DFT results

PBE+U run on Na2MnNiF6 (R-3) finished: a-axis lattice constant = 5.658 Å, c-axis lattice parameter = 13.92 Å